Simulation summary

aluminum niobate in Imm2, +2% biaxial strain in the (001) plane by DFT (PBE) → length of lattice vector a 3.897 Å, cell parameter along the b axis 6.151 Å, c-axis length 8.580 Å, crystallographic density D$_x$ 2.969 g/cm3, average nearest-neighbor distance ⟨d$_{NN}$⟩ 1.843 Å, shortest bond length from Al to its first coordination sphere 1.794 Å